- monoclinic barium carbonate, neutral C vacancy, 40-atom cell, chemical potentials of the pure elements: PBEsol formation energy 6.46 eV